Computed values

At the r2SCAN+rVV10 level, ordered Sb2Se0.5S2.5 (space group P1, #1) shows a calculated band gap of 1.5 eV.